| crystal | symmetry | case | functional | calculated widest gap near the Fermi level [eV] | calculated gap between filled and empty levels [eV] |
|---|---|---|---|---|---|
| orthorhombic Zn6S5Se | C222 | neutral V_{S} center (site 3 of 3), 24-site supercell | HSE06 hybrid DFT | 2.522 | 2.522 |